HSE06 hybrid DFT gives a Li-on-Zn substitution complexed with a Li-on-Zn substitution in cubic zinc monoselenide a binding energy (positive if they attract) (Fermi level at the valence band's top) of 0.60 eV, a binding energy (positive if they attract) (Fermi level at mid-gap) of -0.43 eV, a binding energy (positive if they attract) (Fermi level at the conduction band's bottom) of -0.43 eV and a binding energy (positive if they attract) (between neutral defects) of 0.60 eV.
r2SCAN meta-GGA predicts that Ba2IrO4 in I4/mmm has a net magnetic moment of 0.12 μB/atom.
r2SCAN with HSE06 band edges gives Tm on Mg's site in Mg3V2O8 in R-3m a unpaired electrons outside 4f shells (charge +1) of 0.00 and a unpaired electrons outside 4f shells (charge 0) of 1.
r2SCAN on a learned potential's paths gives Zn vacancy hopping in Zn3BeS4 in I-42m, tetragonal (ion charge: 2, path: the easiest) a migration barrier of 1.11 eV.
r2SCAN meta-GGA predicts that a statistically disordered mixed crystal of ScS0.733P0.267 in Fm-3m, cubic has a mixing energy of -40.3 meV/atom, an interaction parameter of -0.412 eV per shared site, a density of 3.54 g/cm³ and a volume above Vegard's law of 0.2 %.
r2SCAN+rVV10 with HSE06 band edges gives a missing N atom in thorium nitride bromide in P4/nmm, tetragonal (at the defect's most favorable μ limit) (remark: further charges may be stable) a formation energy with Fermi level in mid gap of -1.28 eV.
r2SCAN+rVV10 predicts that C12H10Dy2O16(100) surface in P-1, triclinic (terminated by H over H, HO (out of DyCHO3), O (out of HO), H (out of HO), O, DyCO2 (out of DyCHO3), H and 2 C) (remark: 4f levels left out) has a tensile surface stress averaged over directions of 0.4 N/m.
r2SCAN meta-GGA gives GeSi7(100) surface in P-43m, cubic (terminated by 2 Si over 2 Si and 2 Si and, on the other side, terminated by GeSi over 2 Si) a mean surface energy of 1.45 J/m² and a mean tensile surface stress averaged over directions of 1.2 N/m.
r2SCAN+U predicts that Co4B6O13 in I-43m has a net magnetic moment of 0.00 μB/atom.
HSE06 hybrid DFT predicts that TiMnIrGe(111) surface in F-43m, cubic (terminated by Ti over Ir, from the bulk band edges) has an electron affinity of 2.24 eV.
r2SCAN+rVV10 with HSE06 band edges predicts that Pt vacancy in Rb2PtCl6 in Fm-3m (in the growth that favours it most) has a formation energy with Fermi level in mid gap of 5.22 eV.
r2SCAN meta-GGA predicts that D023 titanium trialuminide(101) surface in I4/mmm, tetragonal (terminated by Al over Al and Ti) has a work function of 4.20 eV.